According to r2SCAN+rVV10, the band of the twist of CH2 bonded to C and O (mixed with the rock of CH3 bonded to C; 3 modes per cell) at the reacting site after the step O-H* + Hf(OEt)4 → O-Hf(OEt)3* + EtOH on α-cristobalite SiO2(101) surface with 4.9 single silanol groups per nm² (cell area 1.6 nm²) (remark: not checked against measurements; the product may have lower forms) has an infrared intensity (per cell, field normal to the surface) of 0.4 km/mol.